Simulation summary

Formula; Symmetry; Functional; Largest plasma energy ħω_p along any direction [eV]; Difference between the maximum and minimum plasma frequencies [eV]
LaZnSn; P63/mmc; r²SCAN+rVV10; 1.76; 0.38
Hf2TaTe2; I4/mmm; r²SCAN+rVV10; 4.14; 2.09
NdPt4B; P6/mmm; r²SCAN+rVV10; 5.66; 2.92
LaNb6S8; P-3; r²SCAN+rVV10; 4.32; 3.30